DFT results

PBEsol (partly with r²SCAN force constants) + T-matrix and Boltzmann transport run on diamond cubic Si (Fd-3m), interstitial As, charge +1, no free-carrier scattering, 1e20 defects/cm³ (remark: the same calculation in r2SCAN missed its lab check on dopants that give free carriers; from a small supercell, whose images affect the defect strongly) finished: mean phonon-defect scattering rate τ⁻¹ at 1 THz from the force-constant perturbation V_K alone = 0.31 ns⁻¹, mean phonon-defect scattering rate τ⁻¹ at 1.5 THz from the force-constant perturbation V_K alone = 2.1 ns⁻¹, mean phonon-defect scattering rate τ⁻¹ at 2 THz from the force-constant perturbation V_K alone = 13 ns⁻¹, mean phonon-defect scattering rate τ⁻¹ at 3 THz from the force-constant perturbation V_K alone = 110 ns⁻¹, mean phonon-defect scattering rate τ⁻¹ at 4 THz from the force-constant perturbation V_K alone = 110 ns⁻¹, mean phonon-defect scattering rate τ⁻¹ at 6 THz from the force-constant perturbation V_K alone = 120 ns⁻¹
r²SCAN+rVV10 run on bare NiAl(110), surface Ni atom (bonded to 6 Al and 3 Ni, and to C of the adsorbate; 0.2 Å below the adsorbate-free surface's top heavy atom) beside intact adsorbed CO2, coverage 1.08 per nm² (remark: at best metastable, as a reacted form is lower) finished: shortest Ni–Al bond length = 2.38 angstrom, longest Ni–Al bond length = 2.62 angstrom, minimum Ni–Ni bond length = 2.76 angstrom, maximum bond distance r_max(Ni–Ni) = 2.80 angstrom, bond length between surface Ni and adsorbate C = 1.89 angstrom
rev-vdW-DF2 run on CN-precovered Mo(110) (4.5 CN per nm²) with adsorbed C6H6, 1.12 nm² cell (remark: the layer rearranges into a higher form than its reference, and a lower one may exist) finished: closest C(ads)–Mo(surf) contact = 2.24 angstrom, maximum C–C bond distance in the adsorbate = 1.46 angstrom
ωB97M-V//ωB97X-D3(BJ) run on gaseous BiH3, name: bismuth trihydride (remark: not checked against measurements) finished: vertical ionization energy = 9.84 eV, IP_ad (cation rearranges during geometry optimization) = 8.30 eV
r2SCAN run on Sb substituting for Si at the coincidence interface of tetragonal MoSi2(110) with Si-terminated 3C-SiC(111), most stable site, one solute atom per 0.71 nm², matched at 4:9 surface cells, rotated by 0.1°, SiC strained by -2% and -2.3% (remark: an idealized interface, with no sites tried inside the SiC) finished: smallest Sb-Si spacing around the Sb solute = 2.47 angstrom, smallest Sb-Mo spacing around the Sb solute = 2.66 angstrom, smallest Sb-C spacing around the Sb solute = 3.33 angstrom, net Bader charge of the Sb solute = -0.21 e, Hirshfeld magnetic moment of the antimony solute = 0.00 μB, Voronoi volume V_V of solute Sb = 15.9 Å3
LAK with a full core hole on r²SCAN geometries run on a-InZnO (In:Zn = 1:1), O atom (neighbours Zn at 2.00 Å (which has 4 O), Zn at 2.02 Å (4 O), Zn at 2.09 Å (4 O), In at 2.20 Å (6 O); 3.44 Å from the defect) at an O vacancy (charge 0; the missing O was bonded to 1 In and 3 Zn; nearest metals In at 1.7 Å, Zn at 1.7 Å, Zn at 1.7 Å, Zn at 2.6 Å and Zn at 3.3 Å), 1 eV broadening, energy scale calibrated to ZnO's measured peak (remark: such values missed their lab check; a learned potential made the glass) finished: O K-edge absorption onset at a cross section of 0.25 Mb = 531.49 eV, centroid energy of the O K-edge absorption spectrum between 528 and 548 eV = 538.20 eV, photon energy of the 1st of 3 absorption maxima at the oxygen K edge = 532.9 eV, E_peak (O K-edge XAS, 2nd of 3 peaks) = 535.1 eV, O K-edge absorption peak energy (3rd of 3 peaks) = 538.1 eV
r²SCAN-D4//ωB97X-D3(BJ) run on gas-phase dissociative attachment (e + AlH(NH3) → NH3 + AlH⁻) (remark: not checked against measurements) finished: reaction threshold energy from thermochemistry at 0 K = 0.18 eV
B2GP-PLYP-D3(BJ)//ωB97X-D3(BJ) run on gas-phase dissociative attachment (e + Nb(OH)3 → OH⁻ + Nb(OH)2) (remark: not checked against measurements; a ground state's spin is unsure) finished: reaction threshold energy from thermochemistry at 0 K = 2.80 eV
r²SCAN on r²SCAN+rVV10 geometries run on bare α-Al2O3(0001), O atom (bonded to H and C, and to Al of the surface) of intact adsorbed MeOH, coverage 0.73 per nm² finished: ground-state QTAIM charge of O = -1.28 e, q_Bader(O) with the core hole (hole charge included) = -0.79 e, gain in QTAIM electron population of the adsorbate due to the core hole (exaggerates the charge transfer) = 0.13
DD-r²SCAN run on 4H-SiC (No. 186), Ni in an interstitial position, net spin 1 μB at charge +1 and 0 μB at charge 0 (remark: such values missed their lab check) finished: PL FWHM (0 K, electron capture, initial charge +1) = 0.38 eV, luminescence band width at 0 K for capture of a hole by the defect with charge 0 = 0.32 eV
RPBE on r²SCAN+rVV10 geometries run on one Mo atom on free-standing monolayer 1H-MoTe2 with one Mo vacancy (remark: not checked against measurements; a trap on the path costs more to leave; leaving the opening costs more) finished: permeation barrier across the sheet, referenced to the landing site = 0.36 eV
detailed balance with unit sticking on RPBE//rev-vdW-DF2 run on cyclo-CH2CH2CH2CH2CH2CH2CHCH adsorbed on Ir(211) (remark: the same calculation in rev-vdW-DF2 missed its lab check on binding energies) finished: desorption rate constant at 200 °C, log10(k/s⁻¹) = 6.4, desorption rate constant at 300 °C, log10(k/s⁻¹) = 8.4, desorption rate constant at 400 °C, log10(k/s⁻¹) = 9.8
HSE06 on r²SCAN geometries run on InP (F-43m) with S replacing 3.12% of the P atoms (6.1×10²⁰ cm⁻³), periodic array of neutral dopants, at the undoped r2SCAN+rVV10 lattice, no spin-orbit coupling (remark: not checked against measurements) finished: scattering potential of the dopant for conduction electrons (product of cell volume and r.m.s. matrix element, wave vector change 0.93 Å⁻¹, 0.90 eV from the band edge) = 120 eV Å³
BEEF-vdW on rescaled rev-vdW-DF2 geometries run on B penetration into Al-terminated θ-CuAl2(001), 1.4 B atoms/nm², from its most stable site up to 2.15 Å deep to that 2.15 to 4.3 Å deep (remark: not checked against measurements) finished: overall barrier height excluding zero-point energy = 0.34 eV
r²SCAN+rVV10 run on single Al atom on S-deficient freestanding monolayer 1T-HfS2, with a closest pair of S atoms removed from the top and bottom surfaces, where it lands (remark: the spin state depends on the k-mesh) finished: Hirshfeld magnetic moment of Al = 0.14 μB, total spin magnetic moment = 3 μB
r²SCAN+rVV10 run on anatase TiO2 with 2 Al for Ti and 1 O vacancy in 12 formula units, one quasi-random cell, stress-free, space group P1, the ideal anatase cell's axes a ≤ b (remark: not checked against measurements; an anion lies between two sites, so this means little; includes local shifts around the defects) finished: average a-axis polar displacement of titanium atoms = 0.000 angstrom, average Ti polar off-centering along b = 0.006 angstrom, site-averaged Ti polar displacement δ_c = 0.031 angstrom, point-charge polarization with formal ionic charges = 8.8 μC/cm²
HISS run on Hf_In with added H near the a-HfO2/a-In3GaZn2O8 interface, 3.1 Å into the amorphous In3GaZn2O8 from interface 1 (remark: one site in one model; not checked against measurements) finished: energy required to remove the H atom to a free atom, with the Fermi level at the VBM of amorphous In3GaZn2O8 = 5.34 eV, binding energy E_b referenced to an isolated H atom, positive for a bound state, for the Fermi level at the middle of the amorphous In3GaZn2O8 band gap = 3.75 eV, energy released on binding a free H atom, with the Fermi level at the conduction-band minimum of amorphous In3GaZn2O8 = 2.15 eV
LDA run on monoclinic P21/c ZrO2, clamped to the polar phase's (011) plane at -1% biaxial strain, in its own lowest orientation (remark: not checked against measurements) finished: average low-frequency dielectric constant at constant strain = 22.2, static permittivity normal to the film (at fixed strain, with its long axis at about 45° to the film's normal, its twofold axis in the film's plane and the normal within its acute angle) = 20.0, mean high-frequency relative permittivity = 5.29, smallest principal component of the clamped static dielectric tensor = 17.0, intermediate principal component of the static permittivity tensor (clamped) = 23.0, maximum principal static dielectric constant, strain-clamped = 26.4
r2SCAN run on Ti2N (P42/mnm), Ag migration by the vacancy mechanism, on Ti's site, paired with a vacancy of Ti finished: local magnetic moment on Ag in the most stable configuration = 0.01 μB, defect relaxation volume in the ground state = 0.7 Å3, nearest silver-nitrogen separation in the lowest-energy state = 2.38 angstrom, nearest silver-titanium separation in the lowest-energy state = 2.78 angstrom
HSE06 run on c-BN, vacancy on the B sublattice, charge -2, spin 1/2, about C3v symmetry, nucleus: B with 4 N at 1.56 Å, 3.83 Å from the atom with the most spin, mean of 3 alike finished: boron-11 quadrupole coupling constant (QCC) = 0.06 MHz, Voronoi atomic spin population ρ = 0.004 electrons, local p-channel spin population (PAW-sphere projection) = 0.002 electrons
PBEsol at r²SCAN's lattice run on ZnO, H in an interstitial position neighboring Li incorporated on the Zn sublattice, charge 0, C3v symmetry, local vibrational mode: the 2nd highest of 5, a bend or wag of H across its bond to O, 2-fold degenerate finished: harmonic vibrational wavenumber = 678 cm^-1
rev-vdW-DF2 on r²SCAN+rVV10 geometries run on amorphous hydrogenated silicon carbonitride (a-SiCN:H) containing 21 at.% hydrogen (Si46N32C26H28 model), one Xe atom (remark: not checked against measurements; the glass is a bond-switching model; in some cells counted from a lower form of the glass) finished: insertion energy at the most favorable site (from the gas phase, negative when bound, median across 5 cells) = -0.15 eV
detailed balance with unit sticking on r²SCAN+rVV10//rev-vdW-DF2 run on CF4 on Ru(0001) (remark: the same calculation in rev-vdW-DF2 missed its lab check on binding energies) finished: desorption rate constant at 200 °C, log10(k/s⁻¹) = 12.6, desorption rate constant at 300 °C, log10(k/s⁻¹) = 12.8, desorption rate constant at 400 °C, log10(k/s⁻¹) = 13.0
rev-vdW-DF2//r²SCAN+rVV10 run on methylated a-SiO2 slab modeling SiOCH, bearing 2.8 Si-CH3 groups and 1.4 OH groups per nm², reaction O-H* + Ta(NtBu)(NMe2)3 → O-Ta(NHtBu)(NMe2)3* (Ta(NtBu)(NMe2)3 = (tert-butylimido)tris(dimethylamido)tantalum) at a full inhibitor layer of (dimethylamino)trimethylsilane (bound by SiMe3(NMe2) + H* → SiC3H9* + C2H7N; 0.7 per nm²), 1.45 nm² cell (remark: not checked against measurements; one patch of a glass that a learned potential made; the slab may have a lower form) finished: ΔE_TS (vs. separated reactants) = 0.17 eV, E_a from the adsorbed state = 1.03 eV, E_TS(inhibited) − E_TS(uninhibited), each at its best site = 0.90 eV, ΔE, separated reactants → adsorbed products = -1.24 eV
r²SCAN+rVV10 run on F-terminated amorphous HfO2 (6.7 F nm⁻²), inhibitor layer of butanethiol (bound by BuSH + F* → C4H9S* + HF), 1.19 nm² cell, 0.8 molecules per nm² (remark: one patch of a glass that a learned potential made; sensitive to the site; the slab has a lower form; this layer may not form) finished: surface coverage θ from the molecules' van der Waals radii = 0.28, diameter of the largest pinhole in the layer = 7.9 angstrom, mean molecular height above the surface, measured to the topmost atom = 2.8 angstrom
r²SCAN with a full core hole run on amorphous InGaZnO_x (In/Ga/Zn molar ratio 5/1/3), O atom (of a hydroxyl; neighbours Ga at 1.90 Å (which has 4 O), Zn at 1.99 Å (4 O); H at 0.966 Å; 0.97 Å from the defect) at interstitial H (charge +1; as a hydroxyl; nearest metals Ga at 2.4 Å, Zn at 2.5 Å, Zn at 2.6 Å, Zn at 3.1 Å and Ga at 3.2 Å), 1 eV broadening, energy scale calibrated to ZnO's measured peak (remark: such values missed their lab check; a learned potential made the glass; includes a lasting rearrangement of the glass) finished: O K-edge absorption onset at a cross section of 0.25 Mb = 533.63 eV, centroid energy of the O K-edge absorption spectrum between 528 and 548 eV = 539.40 eV, photon energy of the 1st of 3 absorption maxima at the oxygen K edge = 536.3 eV, E_peak (O K-edge XAS, 2nd of 3 peaks) = 539.6 eV, O K-edge absorption peak energy (3rd of 3 peaks) = 545.8 eV
LDA run on substoichiometric polar Pca2_1 ZrO2 with uncompensated oxygen vacancies occupying 1.56% of the O sublattice, (001) film at 0% biaxial strain, Zr32O63 cell, single domain, axis 1 the long one and 3 along the polarization as counted from fluorite (remark: not checked against measurements) finished: piezoelectric modulus d33,f of a laterally clamped film along the surface normal = -5.68 pm/V
PBEsol on r²SCAN geometries run on an extra P atom in amorphous Ta36Si14N50, relaxed from the largest voids, mean over sites (remark: the same calculation in r2SCAN missed its lab check; a learned potential made the glass; the glass settled further at some sites; single hops understate the barrier to diffusion) finished: energy barrier of the most facile single hop = 1.12 eV, E_sol at the saddle point of the easiest hop, referenced to bulk P = 1.16 eV
PBE0-D3(BJ) on r²SCAN+rVV10 geometries run on H-free a-SiO_xC_y with 9 at.% C (cell composition Si42C10O64), one HCl molecule, at one cell's lowest site, centred 3.16 Å from the nearest atom of the undisturbed glass, closest contact H to O 1.96 Å (remark: not checked against measurements; the glass is a bond-switching model; for the intact gas, which may also react with the glass) finished: energy of solution from the gas phase (negative if energetically favourable) = -0.43 eV
LAK ΔSCF on r²SCAN geometries run on amorphous InGaZnO_x (In/Ga/Zn molar ratio 2/1/1), hydroxyl's O at an O vacancy holding two H (charge +2) (remark: a learned potential made the glass; without the cell's charged background, about 0.2 eV higher per unit of positive charge; some sites include a lasting rearrangement of the glass) finished: O 1s ⟨ΔE_b⟩ over 7 sites (zero at the mean O binding energy of the film without defects) = 1.84 eV, E_b(O 1s, lowest of 7 sites) − E_b(O 1s, defect-free film mean) = 1.33 eV, O 1s core-level binding energy shift relative to the O average in the defect-free film (maximum over 7 sites) = 2.27 eV
transition-state theory on r²SCAN+rVV10 run on amorphous TiO2 film surface with an areal OH density of 4.1/nm², reaction C4H10O3P* + H2 → BuPO3H2 + H* at a full inhibitor layer of butylphosphonic acid (bound by BuPO3H2 + OH* → PC4H10O3* + H2O; 3.4 per nm²), 1.46 nm² cell, gas at 10 Pa (remark: this method missed its lab check on layers' densities and losses; one patch of a glass that a learned potential made) finished: Arrhenius activation energy for product desorption into the gas phase at 250 °C = 1.50 eV, log10(ν_des / s⁻¹) of the gaseous product at 250 °C = 20.7, base-10 logarithm of the product desorption rate constant in s⁻¹ at 250 °C = 6.3
r²SCAN+rVV10 run on bare (100) face of TiN, reaction [CH3S]* + Ru(EtCp)2 → EtCp* + [CH3S]Ru(EtCp) (Ru(EtCp)2 = bis(ethylcyclopentadienyl)ruthenium) at a full inhibitor layer of methanethiol (bound by MeSH → CH3S* + ½ H2; 6.2 per nm²), 1.78 nm² cell (remark: not checked against measurements; from a constrained structure, not a true saddle) finished: ΔE_TS (vs. separated reactants) = 5.43 eV, E_a from the adsorbed state = 6.20 eV